Simulation summary

According to r2SCAN+rVV10, the band of the skeletal bend at CH bonded to two C (mixed with the C-C stretch of CH bonded to two C; skeletal bend at C bonded to two C and Si; the 2nd highest in wavenumber of 4 such; one mode per cell) at the reacting site after the step O-H* + SiPh(OMe)3 → O-SiPh(OMe)2* + MeOH on surface-hydroxylated α-Al2O3(0001) with bridge-bonded OH at an areal density of 15.3 nm⁻² (1.4 nm² per periodic cell) (remark: such values missed their lab check in r2SCAN+rVV10; the product may have lower forms) has a harmonic wavenumber of 1017 cm^-1 and a harmonic wavenumber after deuteration (H → D) of 974 cm^-1.

At the rev-vdW-DF2 level, the band of the bend of OH bonded to Ga and In (mixed with the C-C stretch of CH3 bonded to C; the higher in wavenumber of 2 such; 2 modes per cell) at the reacting site after the step O-H* + Si(OEt)4 → O-Si(OEt)3* + EtOH on amorphous InGaZnO4 surface model (OH coverage = 6.9 nm⁻²) (1.2 nm² per periodic cell) (remark: such values missed their lab check in r2SCAN+rVV10; one small patch, and a learned potential made the glass; the product may have lower forms) shows a harmonic freq. (intensity-weighted avg.) of 927 cm^-1.

At the PBEsol level, the band of the Si-O stretch of O bonded to Si and Y (the higher in wavenumber of 2 such; one mode per cell) at the reacting site after the step Y-O-H* + HfCl4 → Y-O-HfCl3* + HCl (earlier: YCp3 binds at O-H and loses Cp as CpH, then H2O replaces the grafted group's Cp with OH, releasing CpH (twice)) on α-cristobalite SiO2(101) with 4.9 single silanols per nm² (1.6 nm² cell) (remark: such values missed their lab check in r2SCAN+rVV10; another conformer than in r2SCAN+rVV10; one OH had gained or lost an atom beforehand, which the equation doesn't show; the product may have lower forms) shows a harmonic wavenumber of 1056 cm^-1.

At the RPBE at r2SCAN's lattice level, a vacancy of O next to interstitial H in ZrSiO4 in I41/amd (charge -2, C1 symmetry, local vibrational mode: the only one, mainly a stretch of Zr-H) shows a harmonic frequency calculated in the 96-atom host supercell with one k-point of 1627 cm^-1.

According to r2SCAN+rVV10, a gain peak (mostly the antisymmetric N-C stretch of CH3 bonded to N) in the infrared difference spectrum (after less before, reacting groups only, field normal to the surface, 20 cm-1 line width) of the step N-H* + Hf(NMe2)4 → N-Hf(NMe2)3* + HNMe2 on β-Si3N4(10-10) with 4.5 NH2/nm² and 4.5 NH/nm² (1.3 nm² per periodic cell) (remark: such values missed their lab check in r2SCAN+rVV10; the product may have lower forms) has a harmonic wavenumber of 1178 cm^-1.

At the rev-vdW-DF2 level, the band of the antisymmetric deformation of GeH3 bonded to Ge (2 modes per cell) at the reacting site after the step Ge2H6(g) → Ge2H5* + H* (at the two atoms of one dimer (bare Si and bare Si)) on otherwise H-terminated Si(001)-2×1 (2.4 nm² per periodic cell) (remark: the product may have lower forms) shows a harmonic freq. (intensity-weighted avg.) of 849 cm^-1.

At the RPBE at r2SCAN's lattice level, a Si_Hf-Sr_Hf pair in ferroelectric orthorhombic HfO2 (charge -2, C1 symmetry, local vibrational mode: the 2nd highest of 3) (remark: its lab check passed, but had no case like this) shows a harmonic wavenumber of 802 cm^-1.

According to RPBE at r2SCAN's lattice, a Sn_Ga-F_i pair in GaN (charge +1, C1 symmetry, local vibrational mode: the highest of 3, mostly of atoms other than the defect's F) (remark: may lie within the host's longitudinal optical band) has a harmonic wavenumber of 745 cm^-1.